Simulation summary

When CH<sub>2</sub>C(C)NH<sub>2</sub>/Co(0001) is calculated with rev-vdW-DF2, the nearest-neighbour C_ads–Co_surf distance is 1.85 Å, the maximum C–C bond distance in the adsorbate is 1.46 Å, the longest C-H bond length in the adsorbate is 1.13 Å, the d(C–N) in the adsorbate is 1.37 Å and the d(N–H) in the adsorbate is 1.02 Å.
When CH<sub>3</sub>CN adsorbed on the Al/Co termination of CoAl(110) is calculated with rev-vdW-DF2, the nearest-neighbour C_ads–Co_surf distance is 2.04 Å, the nearest-neighbour C_ads–Al_surf distance is 2.22 Å, the nearest-neighbour N_ads–Al_surf distance is 1.86 Å, the nearest-neighbour N_ads–Co_surf distance is 1.99 Å, the d(C–H) in the adsorbate is 1.10 Å and the d(C–C) in the adsorbate is 1.50 Å.
When CNH adsorbed on the Co/Si termination of CoSi(100) is calculated with rev-vdW-DF2, the nearest-neighbour C_ads–Co_surf distance is 1.76 Å, the d(C–N) in the adsorbate is 1.19 Å and the d(N–H) in the adsorbate is 1.01 Å.